Simulation summary

LAK on r2SCAN geometries gives an O atom (bonded to 1 In, 1 Ga and 1 Zn; 3.56 Å from the defect) at interstitial H (charge +1; as a hydroxyl; nearest metals Zn at 2.5 Å, Ga at 2.5 Å, Zn at 2.5 Å, Ga at 2.7 Å and Zn at 3.0 Å) in reduced-density amorphous InGaZnO4 (ρ = 5.53 g cm⁻³) (remark: such values missed their lab check; a learned potential made the glass) an oxygen-17 quadrupolar coupling C_Q of 5.11 MHz.